Calculated properties

With SCAN+rVV10, we obtain for Si substituting for C (site 4 of 4) in Ta2TiC3 (space group P-3m1) (1 in 24) a DOS near E<sub>F</sub> (about ±0.4 eV) of 0.287 states/eV per atom. Calculations on the P<sub>N</sub> defect in Mn<sub>6</sub>CN<sub>2</sub> (space group P-31m, trigonal) (1 in 6) with PBEsol yield a DOS near E<sub>F</sub> (about ±0.4 eV) of 0.880 states/eV per atom, a spin polarization near the Fermi level of 16.32 %, a net spin magnetic moment per cell of 32.51 μ_B and a largest atomic spin magnetic moment of 1.844 μ_B. Calculations on MnFe<sub>4</sub>Ge<sub>3</sub> (space group Im-3m, cubic) with rVV10 yield a compression modulus of 198 GPa. With PBEsol, we obtain for the V<sub>S</sub>[0] defect in ThAsS (space group P4/nmm, tetragonal) (24-atom cell) a DOS near E<sub>F</sub> (about ±0.4 eV) of 0.487 states/eV per atom. Calculations on Ti<sub>3</sub>NiAg<sub>2</sub>Al<sub>15</sub> (space group Cm, monoclinic) with r2SCAN yield a calculated density of 4.079 g/cm3, a mean nearest-neighbor separation of 2.714 Å, a unit cell dimension a of 5.019 Å, a unit-cell parameter b of 8.696 Å, a unit cell dimension c of 15.44 Å and a β (conventional cell) of 96.27 °. With HSE06, we obtain for a neutral V vacancy (site 3 of 5) in V12RuGe3 (space group Pmmm) (32-atom cell) a DOS near E<sub>F</sub> (about ±0.4 eV) of 0.652 states/eV per atom. Calculations on the V<sub>F</sub>[0] defect in BaGaSbF (space group P4/nmm, tetragonal) (32-atom cell) with r2SCAN yield a mean outward relaxation of the nearest neighbours around the defect of 0.186 Å and a maximum host-atom displacement Δr<sub>max</sub> of 0.188 Å. Calculations on HfPt<sub>6</sub>Ga (space group P4/mmm, tetragonal) with rev-vdW-DF2 yield a DOS near E<sub>F</sub> (about ±0.4 eV) of 0.476 states/eV per atom. With r2SCAN+rVV10, we obtain for a neutral vacant H site (1-fold site) in Rb3MnH5 (space group I4/mcm) (36-atom cell) (remark: not the ground state; doubtful: the run may have ended in a false, metastable or unconverged electronic or spin state) a net spin magnetic moment per cell of 19 μ_B. Calculations on the CsThS<sub>2</sub>F (100) surface (space group P2<sub>1</sub>/m, monoclinic) (7.9 Å film) with PBEsol yield a surface energy γ of 0.5 J/m2. With r2SCAN+SOC, we obtain for the ScPd<sub>4</sub>Au<sub>5</sub> (001) surface (space group P-1, triclinic) (12.1 Å film) (remark: doubtful: it includes the strain energy of another functional's geometry) a surface energy γ of 1.4 J/m2. Calculations on Ta<sub>2</sub>AgAl<sub>3</sub> (space group P6<sub>3</sub>/mmc, hexagonal) with HSE06 (remark: doubtful: it includes the strain energy of another functional's geometry) yield a formation energy from the elements of -0.3 eV/atom. Calculations on the W<sub>4</sub>MoSi<sub>10</sub> (001) surface (space group C2/m, monoclinic) (14.8 Å film) with SCAN+rVV10 yield a DOS near E<sub>F</sub> (about ±0.2 eV) of 0.341 states/eV per atom. Calculations on H<sub>4</sub>Mn<sub>2</sub>P<sub>2</sub>SO<sub>9</sub> (space group P1, triclinic) (middle pair) with HSE06 (remark: not the ground state; doubtful) yield a theoretical max. energy gap near E<sub>F</sub> of 2.208 eV. Calculations on In3S4 (space group I41/amd) with r2SCAN yield a DOS near E<sub>F</sub> (about ±0.4 eV) of 0.322 states/eV per atom. Calculations on Ca<sub>2</sub>Y<sub>4</sub>AlGaO<sub>2</sub> (space group I4/mmm, tetragonal) with optB88-vdW (remark: doubtful: it includes the strain energy of another functional's geometry) yield a mixing enthalpy with respect to P4/mmm CaY<sub>2</sub>AlO and P4/mmm CaY<sub>2</sub>GaO of 0.113 meV/atom. Calculations on the (110) surface of In2SeS (space group Pmn21) (7.6 Å film) with r2SCAN yield a surface energy γ of 0.4 J/m2. Calculations on TlAgSnFCl<sub>5</sub> (space group Imm2, orthorhombic) with PET-MAD-S 1.6 (machine-learned potential) yield a highest Gamma-point phonon wavenumber of the calculated cell of 546.2 1/cm. Calculations on the V<sub>Hf</sub>[0] defect (site 3 of 3) in Hf<sub>5</sub>ZrN<sub>5</sub> (space group C2/m, monoclinic) (33-atom cell, from the pure elements) with r2SCAN yield a formation energy of 2.7 eV. With r2SCAN+SOC, we obtain for the Ti<sub>5</sub>NbRu<sub>6</sub> (001) surface (space group Immm, orthorhombic) (19.5 Å film) a work function of 4.5 eV. With PBEsol, we obtain for thortveitite-type zinc pyrovanadate a median optical transition energy E<sub>med</sub> of 5.121 eV. With SevenNet-l3i5 (machine-learned potential), we obtain for L12 DyAl<sub>3</sub> a volume per atom of 19 Å^3/atom. With PBEsol, we obtain for BaAl<sub>4</sub>O<sub>7</sub> (space group P6<sub>3</sub>/m, hexagonal) a static k value of 9. Calculations on the Ga<sub>4</sub>BP<sub>4</sub>Sb (11-20) surface (space group R3m, rhombohedral) (7.6 Å film) with HSE06 yield a theoretical minimum vertical band gap of 1.197 eV.